Q: What does r2SCAN+D3(BJ) give for HfZr2S3Se3 (Cm, No. 8) (+0.8% biaxial strain parallel to (001))?
A: The mh* (harmonic average over directions) is 0.735 m₀, the energy relative to the unstrained structure is 1.393 meV/atom and the average in-plane normal stress (+ tensile, − compressive) is 1.221 GPa.